Simulation summary

Task: estimate the r2SCAN + transition-state theory with a kT/h prefactor result for an ordinary Si–O bond near the interface between the SiO2 film and the polar surfaces of 4H-SiC (model no. 3) (0.2 Å into the amorphous SiO2 from interface 1, the Si face, (0001), of 4H-SiC against SiO2, total charge 0, reaction: Si-O + HF → Si-F + H-O) (remark: one path at one site in one model; not checked against measurements).
Answer: log10 kf (kf in s⁻¹, ZPE-corrected) at 125 °C 3.3, log10 kf (kf in s⁻¹, ZPE-corrected) at 400 °C 7.4, log10(k_rev/s⁻¹) with zero-point energy correction at 125 °C -7.3 and log10(k_rev/s⁻¹) with zero-point energy correction at 400 °C 1.2

Q: What does RPBE + transition-state theory with a kT/h prefactor give for a Si dangling bond back-bonded to three Si atoms near the SiO2/Si(001) interface (model 3) (0.8 Å into the Si from interface 2, total charge 0, reaction: Si• + H2O → Si-OH + H) (remark: one path at one site in one model; the bonds that change differ from those named; the released atom ends up bonded, not free; an end point may not be fully relaxed; the reactants have a lower arrangement; not checked against measurements)?
A: The log10 kf (kf in s⁻¹, ZPE-corrected) at 125 °C is 4.3 and the log10 kf (kf in s⁻¹, ZPE-corrected) at 400 °C is 8.0.

Task: estimate the RPBE + transition-state theory with a kT/h prefactor result for a near-interface N-Si2 dangling bond in the Si3N4/Si(001) system (1.6 Å into the amorphous Si3N4 from interface 1, total charge 0, reaction: N-H → bare N + H in a nearby bond) (remark: one path at one site in one model; the bonds that change differ from those named; not checked against measurements).
Answer: log10 kf (kf in s⁻¹, ZPE-corrected) at 125 °C -11.7 and log10 kf (kf in s⁻¹, ZPE-corrected) at 400 °C -1.4

Q: What does HSE06 + transition-state theory with a kT/h prefactor give for an O vacancy near the interface of HfO2 on SiO2 on Si(110) (0.1 Å into the amorphous HfO2 from interface 2, the first interface of SiO2 with HfO2, total charge +1, reaction: H in the O vacancy → the vacancy + H on a nearby anion) (remark: one path at one site in one model; an end point may not be fully relaxed; not checked against measurements)?
A: The log10 kf (kf in s⁻¹, ZPE-corrected) at 125 °C is -30.6, the log10 kf (kf in s⁻¹, ZPE-corrected) at 400 °C is -12.6, the log10(k_rev/s⁻¹) with zero-point energy correction at 125 °C is 0.2 and the log10(k_rev/s⁻¹) with zero-point energy correction at 400 °C is 5.6.

Task: estimate the RPBE + transition-state theory with a kT/h prefactor result for a near-interface O dangling bond back-bonded to two Hf for amorphous HfO2 on monolayer MoS2 (1.2 Å into the amorphous HfO2 from interface 1, total charge 0, reaction: O-H → bare O + H on a nearby anion) (remark: one path at one site in one model; not checked against measurements).
Answer: log10 kf (kf in s⁻¹, ZPE-corrected) at 125 °C 5.2 and log10 kf (kf in s⁻¹, ZPE-corrected) at 400 °C 8.6

Task: estimate the HSE06 + transition-state theory with a kT/h prefactor result for a Si dangling bond (backed by two Si and one Ge, a centre of the Pb family) near the interface of SiO2 on Si0.5Ge0.5(001) with the in-plane lattice parameter of the Si0.5Ge0.5 fixed to that of Si (0.9 Å into the Si0.5Ge0.5 from interface 1, total charge -1, reaction: Si-H + H in a bond of the channel → bare Si + H2) (remark: one path at one site in one model; the bonds that change differ from those named; this method missed its lab check).
Answer: log10 kf (kf in s⁻¹, ZPE-corrected) at 125 °C 2.6 and log10 kf (kf in s⁻¹, ZPE-corrected) at 400 °C 7.0

Task: estimate the r2SCAN+rVV10 + transition-state theory with a kT/h prefactor result for a regular Si-O bond near the interface of monoclinic HfO2(001) on amorphous SiO2 (0.6 Å into the amorphous SiO2 from interface 2, total charge 0, reaction: Si-O + H2 → Si-H + H-O) (remark: one path at one site in one model; the bonds that change differ from those named; not checked against measurements).
Answer: log10 kf (kf in s⁻¹, ZPE-corrected) at 125 °C -27.2, log10 kf (kf in s⁻¹, ZPE-corrected) at 400 °C -10.6, log10(k_rev/s⁻¹) with zero-point energy correction at 125 °C 3.3 and log10(k_rev/s⁻¹) with zero-point energy correction at 400 °C 7.5

Task: estimate the RPBE + transition-state theory with a kT/h prefactor result for trivalent Si center back-bonded to two N atoms and one O atom near the Si(001)/Si4O5N2 interface (1.9 Å into the amorphous Si4O5N2 from interface 1, total charge 0, reaction: Si-F + H2O → Si-OH + HF) (remark: one path at one site in one model; not checked against measurements).
Answer: log10 kf (kf in s⁻¹, ZPE-corrected) at 125 °C -12.5, log10 kf (kf in s⁻¹, ZPE-corrected) at 400 °C -1.9, log10(k_rev/s⁻¹) with zero-point energy correction at 125 °C -9.5 and log10(k_rev/s⁻¹) with zero-point energy correction at 400 °C -0.1

Q: What does r2SCAN + transition-state theory with a kT/h prefactor give for a Ga dangling bond (backed by three N) near the interface of SiO2 on the polar faces of Al0.25Ga0.75N (0.6 Å into the Al0.25Ga0.75N from interface 1, the metal face, (0001), of Al0.25Ga0.75N against SiO2, total charge 0, reaction: among the atoms of Ga• + H2S, a step that breaks Ga-O and S-H and forms Al-S, Ga-O and O-H) (remark: one path at one site in one model; a more direct path may be much lower; not checked against measurements)?
A: The log10 kf (kf in s⁻¹, ZPE-corrected) at 125 °C is 1.2, the log10 kf (kf in s⁻¹, ZPE-corrected) at 400 °C is 6.2, the log10(k_rev/s⁻¹) with zero-point energy correction at 125 °C is 0.1 and the log10(k_rev/s⁻¹) with zero-point energy correction at 400 °C is 5.6.

Task: estimate the r2SCAN+rVV10 + transition-state theory with a kT/h prefactor result for an N dangling bond (backed by two Si) near the interface of Si3N4 on the polar faces of GaN (2.7 Å into the amorphous Si3N4 from interface 1, the Ga face, (0001), of GaN against Si3N4, total charge 0, reaction: N-H + H′2 → N-H′ + HH′) (remark: one path at one site in one model; only one step of a longer route, starting from an intermediate; not checked against measurements).
Answer: log10 kf (kf in s⁻¹, ZPE-corrected) at 125 °C -2.5, log10 kf (kf in s⁻¹, ZPE-corrected) at 400 °C 4.0, log10(k_rev/s⁻¹) with zero-point energy correction at 125 °C -2.5 and log10(k_rev/s⁻¹) with zero-point energy correction at 400 °C 4.1

Q: What does HISS + transition-state theory with a kT/h prefactor give for a normal Si-O bond close to the Si(001)/HfO2 interface (0.4 Å into the Si from interface 1, the upper (001) face of Si against HfO2, total charge 0, reaction: among the atoms of Si-O + HF, a step that breaks Si-O, Hf-O, O-Hf, O-H, Hf-F, Hf-O, O-Hf, Hf-O and Hf-F and forms Si-F, O-H, O-Hf, O-Hf, Hf-O, Hf-O and O-Hf) (remark: one path at one site in one model; a more direct path may be much lower; may include a change elsewhere in the stack; not checked against measurements)?
A: The log10 kf (kf in s⁻¹, ZPE-corrected) at 125 °C is -22.6, the log10 kf (kf in s⁻¹, ZPE-corrected) at 400 °C is -7.8, the log10(k_rev/s⁻¹) with zero-point energy correction at 125 °C is 9.3 and the log10(k_rev/s⁻¹) with zero-point energy correction at 400 °C is 11.0.

Q: What does r2SCAN + transition-state theory with a kT/h prefactor give for a Ga dangling bond (backed by three As) near the interface of HfO2 on GaAs(110) (1.0 Å into the GaAs from interface 2, the lower (110) face of GaAs against HfO2, total charge 0, reaction: Ga• + H2O → Ga-OH + H) (remark: one path at one site in one model; the released atom ends up bonded, not free; the reactants have a lower arrangement; not checked against measurements)?
A: The log10 kf (kf in s⁻¹, ZPE-corrected) at 125 °C is 10.2 and the log10 kf (kf in s⁻¹, ZPE-corrected) at 400 °C is 11.5.